Simulation summary

Q: What does DFT-r2SCAN give for a Ga atom (bonded to 4 O; 3.80 Å from the defect) at an O vacancy holding one H (charge -1; as H on metal; the missing O was bonded to 3 Ga; nearest metals Ga at 1.6 Å, Ga at 1.8 Å, Ga at 2.1 Å, Ga at 3.4 Å and Ga at 3.4 Å) in amorphous Ga-Zn oxide (Ga:Zn = 5:1) (remark: not checked against measurements; a learned potential made the glass; metals trap two of the electrons, and in HSE06 such forms are almost never as stable as charge +1; without the cell's charged background, about 0.2 eV higher per unit of positive charge; with the core hole its sign may differ)?
A: The initial-state gallium 1s core-electron binding energy minus its mean value in the film without defects is -0.40 eV and the initial-state gallium 1s core-electron binding energy minus that of the same atom without the defect is 0.03 eV.

Task: estimate the ωB97M-V//ωB97X-D3(BJ) result for the gas-phase dissociative ionization e⁻ + TiF4(NHMe2) → TiF4⁺ + HNMe2 + 2 e⁻ (remark: not checked against measurements).
Answer: thermochemical threshold at 0 K 15.33 eV

Q: What does RPBE//rev-vdW-DF2 give for the reaction Ru(dmbd)* → Ru* + dmbd* on Ru(10-11) (dmbd: 2,3-dimethylbutadiene) (remark: this method puts whole depositions too far uphill)?
A: The ΔE$_{rxn}$ (species adsorbed separately) is -0.13 eV.

Task: estimate the PBEsol on rescaled r2SCAN geometries result for an unsupported 0.62-nm-thick nanosheet with (111) faces, made of copper (Fm-3m) (3 atomic layers, 300 K, current along [1-21]) (remark: not checked against measurements).
Answer: conductance per unit width in the ballistic limit (Fermi energy shifted by -0.2 eV) 9.05 G₀/nm, conductance per unit width in the ballistic limit (Fermi energy shifted by -0.1 eV) 9.36 G₀/nm, conductance per unit width in the ballistic limit (Fermi energy shifted by +0.1 eV) 9.68 G₀/nm and conductance per unit width in the ballistic limit (Fermi energy shifted by +0.2 eV) 9.75 G₀/nm

Task: estimate the rev-vdW-DF2 result for H atom transfer from adsorbed N(CH$_3$)$_2$ to the Si-terminated (112) surface of tetragonal MoSi$_2$, leaving CH$_3$NCH$_2$* (remark: not checked against measurements).
Answer: ΔE$_{rxn}$ (species adsorbed separately) 0.32 eV

Q: What does r2SCAN+rVV10//rev-vdW-DF2 give for PO adsorbed on the Si-terminated TaSi$_2$(10-12) surface (remark: the same calculation in rev-vdW-DF2 missed its lab check; some starts fell apart, so it may be short-lived)?
A: The E$_f$ [H$_2$O(g)/PH$_3$(g)/H$_2$(g) reference] is -1.17 eV.

Task: estimate the r2SCAN with semicore states result for an O atom (bonded to 3 In and 1 Ga at 1.88 to 2.33 Å) in a-In–Ga–Zn–O with cation ratio In:Ga:Zn = 3:1:1 (defect-free, quenched sample 1) (remark: such values missed their lab check; a learned potential made the glass).
Answer: ¹⁷O quadrupolar coupling constant C_Q 3.35 MHz

Q: What does transition-state theory on rev-vdW-DF2//r2SCAN+rVV10 give for the etch step CH3F(g) → CH3 (on 2 Ni) + F (on 1 Si) (CH3F breaking its C-F bond) on bare NiSi(010), in the setting Pnma, whose b is the shortest axis (1.13 nm² cell) (remark: not checked against measurements; the surface is metastable, as it has a lower form)?
A: The log10(rate/s⁻¹) per free site, from the gas at 1 Torr and 25 °C is -1.9, the log10(rate/s⁻¹) per free site, from the gas at 1 Torr and 250 °C is 0.1, the log10(rate/s⁻¹) per free site, from the gas at 1 Torr and 600 °C is 1.4, the log10(k/s⁻¹) from the adsorbed state at 25 °C is 5.1 and the log10(k/s⁻¹) from the adsorbed state at 250 °C is 8.2.

Q: What does DFT-r2SCAN give for SrTiO3 (Pm-3m) (cubic perovskite structure, in shear on (110) along [001], other stresses relaxed) (remark: in r2SCAN the structure is unstable, or nearly so, even before it's strained; on a k-mesh that may miss the band edges)?
A: The calculated band gap at 17.5% shear strain is 1.55 eV, the calculated band gap at 21% shear strain is 1.34 eV, the calculated band gap at 24.5% shear strain is 1.11 eV, the calculated band gap at 28% shear strain is 0.87 eV, the calculated band gap at 31.5% shear strain is 0.65 eV and the calculated band gap at 35% shear strain is 0.45 eV.

Task: estimate the DFT-r2SCAN result for the interfacial carbon interstitial in coincidence-matched Al$_3$Sc(111)/TiN(111) with the TiN slab terminated by Ti (one solute atom per 0.87 nm², matched at 1:4 surface cells, rotated by 0°, TiN strained by -3.4% and -3.4%) (remark: not checked against measurements; an idealized interface, with no sites tried inside the TiN; the conductor would break within itself first).
Answer: surface segregation energy of an interstitial solute from bulk Al$_3$Sc onto the TiN fracture surface (< 0 when bound) -0.88 eV

Task: estimate the LAK on r2SCAN geometries result for a Zn atom (bonded to 5 O; 3.85 Å from the defect) at interstitial H (charge -1; as H on metal; nearest metals Zn at 1.8 Å, In at 2.0 Å, Ga at 2.8 Å, Ga at 3.1 Å and In at 3.2 Å) in amorphous form of InGaZnO$_4$ (remark: such values missed their lab check; a learned potential made the glass; usually not the lowest form at this charge).
Answer: zinc-67 quadrupolar coupling C_Q 23.6 MHz

Task: estimate the scalar-relativistic Hartree-Fock result for an isolated neutral Ge–Mo atom pair (lowest electronic state found, relative to the separate atoms) (remark: not checked against measurements).
Answer: pair interaction energy at an interatomic distance of 1.3 Å 45.33 eV, pair interaction energy at an interatomic distance of 1.4 Å 29.69 eV, pair interaction energy at an interatomic distance of 1.5 Å 19.54 eV, pair interaction energy at an interatomic distance of 1.6 Å 12.88 eV, pair interaction energy at an interatomic distance of 1.8 Å 5.496 eV and pair interaction energy at an interatomic distance of 2 Å 2.143 eV

Q: What does rev-vdW-DF2 give for the reaction AlH2(Cp)* → AlH2* + (Cp)* on Al/Ir-terminated IrAl(110) (remark: this method missed its lab check; the barrier may be far too high, as the path may not begin at the reactant's lowest pose)?
A: The energy of the activated complex relative to the reactant in the gas phase is -2.44 eV.

Task: estimate the DFT-r2SCAN result for an O atom (bonded to 1 Ga and 2 Zn; to 1 Ga and 3 Zn without the defect; 3.86 Å from the defect) at interstitial H (charge -1; as a hydroxyl; nearest metals Zn at 2.5 Å, Zn at 2.7 Å, Zn at 2.8 Å, Ga at 2.9 Å and Ga at 3.0 Å) in Ga-Zn-O in the amorphous phase (Ga:Zn at. ratio 1:2) (remark: not checked against measurements; a learned potential made the glass; it may ionize in a larger cell; metals trap two of the electrons, and in HSE06 such forms are almost never as stable as charge +1; without the cell's charged background, about 0.2 eV higher per unit of positive charge; with the core hole its sign may differ).
Answer: initial-state oxygen 1s core-electron binding energy minus its mean value in the film without defects 0.01 eV and initial-state oxygen 1s core-electron binding energy minus that of the same atom without the defect -0.34 eV

Q: What does r2SCAN-D4//ωB97X-D3(BJ) give for the gas-phase abstraction reaction of H atoms with SiH$_2$I$_2$ to give SiH$_2$I and HI (remark: the same calculation in ωB97M-V missed its lab check on activation energies; the saddle lies below the separated products)?
A: The doublet TS enthalpy relative to isolated reactants (T = 298 K) is -9.7 kJ/mol.

Task: estimate the optB88-vdW//rev-vdW-DF2 result for the reaction HCl* + O* → OH* + Cl* on Al-terminated Al3Ta(110) (remark: the same calculation in rev-vdW-DF2 missed its lab check; no saddle, as the path falls straight to the products; the top lies below the separated reactants or products).
Answer: E$_a$ along the proposed path (from separately adsorbed reactants) -0.19 eV

Q: What does rev-vdW-DF2 give for Ru(cyclo[CH2CHCHCHCHCH])(C6H6) adsorbed on Al-terminated RuAl(100) (remark: some starts fell apart, so it may be short-lived)?
A: The shortest adsorbate-to-substrate Ru–Al bond distance is 2.50 Å, the shortest bond between an Ru atom of the adsorbate and an Ru atom of the surface is 3.05 Å, the shortest adsorbate-to-substrate C–Al bond distance is 2.15 Å, the max. Ru-C bond length (adsorbate) is 2.52 Å and the longest C–C bond in the adsorbed species is 1.55 Å.

Q: What does ωB97M-V//r2SCAN+rVV10 give for the etch step (*N)SiF3 + NH3(g) → *NH + SiF3(NH2)(g) (NH3 breaking the last Si-N back bond; once the site has reacted with 2 HF) on β-Si$_3$N$_4$(0001) with 6.0 × 10^14 cm⁻² NH$_2$ and 6.0 × 10^14 cm⁻² NH (1.50 nm² cell) (remark: r2SCAN+rVV10 missed its lab check on barriers; a higher saddle may lie on the way; the saddle covers only a later part of the step)?
A: The activation energy E$_a$, referenced to the adsorbed state is 1.09 eV and the transition state energy with respect to the separated reactants is 0.53 eV.

Task: estimate the PBE0-D3(BJ)//ωB97X-D3(BJ) result for the electron-induced dipolar dissociation of gaseous SiF(NH$_2$) into SiF⁺ and NH$_2$⁻ (remark: not checked against measurements).
Answer: thermochemical threshold at 0 K 11.49 eV

Task: estimate the r2SCAN+rVV10//rev-vdW-DF2 result for SiH$_3$Br adsorbed on the Si-terminated Mo$_3$Si(110) surface (remark: the same calculation in rev-vdW-DF2 missed its lab check on binding energies; some starts fell apart, so it may be short-lived).
Answer: Gibbs adsorption energy within the harmonic approximation at 200 °C and 10 Pa -0.49 eV, Gibbs adsorption energy within the harmonic approximation at 300 °C and 10 Pa -0.23 eV and Gibbs adsorption energy within the harmonic approximation at 400 °C and 10 Pa 0.03 eV

Task: estimate the DFT-r2SCAN result for an In atom (bonded to 6 O; 2.71 Å from the defect) at an O vacancy holding one H (charge +1; as H on metal; the missing O was bonded to 2 In and 2 Zn; nearest metals Zn at 2.2 Å, In at 2.2 Å, Zn at 2.6 Å, Zn at 2.6 Å and In at 2.7 Å) in a-In–Ga–Zn–O with cation ratio In:Ga:Zn = 5:1:6 (remark: not checked against measurements; a learned potential made the glass; without the cell's charged background, about 0.2 eV higher per unit of positive charge; with the core hole its sign may differ).
Answer: initial-state indium 1s core-electron binding energy minus its mean value in the film without defects 0.21 eV and initial-state indium 1s core-electron binding energy minus that of the same atom without the defect 0.04 eV

Q: What does DFT-PBEsol give for Sb migration by the vacancy mechanism in 4H-SiC (P63mc) (path: the lowest for long-range travel within one plane, on Si's site, paired with a vacancy of Si, charge +1) (remark: a rival form or path lies close; the supercell may bias an open shell's anisotropy; not checked against measurements)?
A: The dE_m/dε for in-plane biaxial strain, (001) plane (ε > 0 in tension) is -316 meV/%, the min. dE_m/dε over orientations (uniaxial stress ∥ [100], tensile ε > 0) is -181 meV/% and the maximum strain derivative of the migration barrier over orientations, uniaxial stress along [100] (tensile strain positive) is -24 meV/%.

Task: estimate the rev-vdW-DF2//r2SCAN+rVV10 result for adsorbed SiH$_2$ on a fluorinated monoclinic HfO$_2$ (-111) surface carrying 18.3 F atoms per nm² (coverage 0.76 per nm², intact) (remark: not checked against measurements; the surface is metastable, as it has a lower form; a bond of the surface opens).
Answer: adsorption energy, negative when adsorption is favourable -1.18 eV

Q: What does PBEsol ΔSCF on r2SCAN+rVV10 geometries give for a Si atom (in C4H12NSi; bonded to N and 2 C, and to Ti of the surface) of the adsorbed product of the step SiMe2(NMe2)2 → SiMe2(NMe2)* + NMe2* on bare TiN(100) (coverage 0.86 per nm²) (remark: its lab check passed, but had no case like this; the product may have lower forms; the hole is probably overscreened in this small cell)?
A: The Si 2p3/2 core-level binding energy (CLBE, Fermi-level reference, aligned to one measured peak) is 100.06 eV.

Task: estimate the r2SCAN+rVV10 result for initially bare bixbyite In2O3(111), after replacing 0.6 O per nm² by 2 Cl each (1.78 nm² cell).
Answer: energy of the slab's highest occupied electronic state, with the vacuum level at zero -6.74 eV and LUMO level of the slab relative to vacuum -5.29 eV

Task: estimate the B3LYP-D4/C-PCM result for the third intermediate in the aqueous cleavage of the Si-O bond of Si(OH)3-OAl(OH)3⁻ (a cluster model of a silicate of Al) by HF with H3O⁺ (3 further explicit waters, etchant at 1 mol/L, its parts already together, associative path; at this point: adduct).
Answer: interatomic distance r(Si-O) for the bond to the departing group 1.826 Å, internuclear separation R(Si–F) of the new bond 1.698 Å and ∠(new bond, bond to LG) 174 deg

Task: estimate the HISS result for a selenium atom occupying an oxygen lattice site in corundum (alumina) (net spin 0 μB at charge +2 and 1 μB at charge +1) (remark: one charge is never the lowest (negative U); a lower electronic state was found; such values missed their lab check).
Answer: E(q = +2, R$_{eq}$ of q = +1) − E(q = +2, R$_{eq}$ of q = +2) 2.58 eV and E(q = +1, R$_{eq}$ of q = +2) − E(q = +1, R$_{eq}$ of q = +1) 2.92 eV

Task: estimate the CCSD(T)//PBE0-D3(BJ) result for the gas-phase reaction Ge2H6 + HF → GeH3F + GeH4 (remark: not checked against measurements; the barrier from the reactants' complex may be much higher).
Answer: Δ‡H (one step, 298 K, from separated reactants) 193.6 kJ/mol

Task: estimate the HSE06 on r2SCAN+rVV10 geometries result for the 180° domain boundary on (10-10) in wurtzite Al$_{0.250}$Ga$_{0.750}$N (the zigzag inversion boundary IDB*, one random arrangement of 216 sites) (remark: not checked against measurements).
Answer: γ$_{DW}$ 311 mJ/m² and mean energy barrier for one-step propagation of a planar domain wall 568 mJ/m²

Task: estimate the scalar-relativistic Hartree-Fock result for an isolated neutral Ag–Cs atom pair (lowest electronic state found, head-on collision, by centre-of-mass energy) (remark: not checked against measurements).
Answer: closest-approach distance at 1 eV 2.564 Å, closest-approach distance at 3 eV 2.238 Å, closest-approach distance at 10 eV 1.863 Å, closest-approach distance at 30 eV 1.553 Å, closest-approach distance at 100 eV 1.247 Å and closest-approach distance at 300 eV 0.998 Å

Task: estimate the PBEsol on r2SCAN geometries result for Ru_Ir at the (111) CTB in iridium (Fm-3m) (remark: not checked against measurements).
Answer: segregation energy at the site closest to the fault plane (negative = bound) -0.042 eV

Q: What does optB88-vdW on rev-vdW-DF2 geometries give for an ordered monolayer of the thiol C4H10S (R-SH → RS* + H*, R = butyl, H* on a surface anion) on bare rutile TiO2(110) (5.23 molecules per nm², 2 per cell) (remark: not checked against measurements; sensitive to the slab's thickness; not every molecule is bonded to the surface; protons moved, so the layer isn't quite the equation's product)?
A: The ΔE$_{rxn}$ per molecule (vs uncoated surface + gas, negative if favourable) is -1.05 eV.